Computed values

[rev-vdW-DF2] CHCHCHC* → CHCHCC* + H* on η2-CuAl(001) (Al/Cu-terminated, axis convention b < c < a) (remark: this method missed its lab check): intrinsic activation energy of the surface step, from the adsorbed reactant = 1.69 eV
[RPBE//rev-vdW-DF2] the reaction Ir(CH2CHCH2)3* → Ir(CH2CHCH2)2(CH2CHCH)* + H* on Ir(211) precovered with 5.5 H per nm², 1.82 nm² cell (remark: the barrier may be too high, as the path starts above the reactants' lowest state): intrinsic activation energy of the surface step, from the adsorbed reactant = 0.53 eV, ΔΔE_TS (covered − clean, each vs. gas phase) = 2.56 eV
[rev-vdW-DF2] reaction MoHCp(CO)3* → MoH(CO)3* + (Cp)* on Mo(110) precovered with 9.1 NH per nm², periodic surface cell of 1.75 square nanometres (remark: this method missed its lab check on clean surfaces' barriers; an adsorbed state may be short-lived; it may split as it lands; the layer has a lower arrangement that the search missed; the barrier may be far too high, as the path may not begin at the reactant's lowest pose; only an estimate, as no saddle converged): intrinsic activation energy of the surface step, from the adsorbed reactant = 3.19 eV
[r2SCAN+rVV10//rev-vdW-DF2] the reaction CH3OH* → CH3O* + H* on Ru(0001) precovered with 1.3 dmpd per nm², 1.59 nm² cell, dmpd: 2,4-dimethylpentadienyl (remark: the same calculation in rev-vdW-DF2 missed its lab check on clean surfaces' barriers): intrinsic activation energy of the surface step, from the adsorbed reactant = 0.65 eV, activation energy of the reverse reaction from the separately adsorbed products = 1.34 eV
[optB88-vdW//rev-vdW-DF2] loss of one O atom from adsorbed CH3C(CH)O to the surface, forming CH3CCH* and O*, on Al-terminated NiAl(100) (remark: the same calculation in rev-vdW-DF2 missed its lab check; the surface itself rearranges): intrinsic activation energy of the surface step, from the adsorbed reactant = 0.42 eV
[RPBE//rev-vdW-DF2] reaction Al(C2H5)3* → Al(C2H5)2* + C2H5* on Al-terminated RuAl(100) precovered with 2.5 Me-amd per nm², 1.61 nm² cell, Me-amd: N,N'-dimethylacetamidinate (remark: the layer rearranges into a higher form than its reference, and a lower one may exist; the reactant is unbound in this method, so this means little): intrinsic activation energy of the surface step, from the adsorbed reactant = 0.93 eV
[rev-vdW-DF2] reaction OH* → H* + O* on Si/Ti-terminated C54-TiSi2(131) (axes a < b < c) (remark: this method missed its lab check; the surface itself rearranges): intrinsic activation energy of the surface step, from the adsorbed reactant = 0.88 eV
[rev-vdW-DF2] CH3CH2I(ad) → CH3CHI(ad) + H(ad) on Cp/Rh(111) (Cp precoverage 1.9 × 10¹⁴ cm⁻²), periodic surface cell of 1.57 square nanometres (remark: this method missed its lab check on clean surfaces' barriers; only an estimate, as no saddle converged; a reactant or product has no intact minimum; further bonds break past the saddle): intrinsic activation energy of the surface step, from the adsorbed reactant = 0.36 eV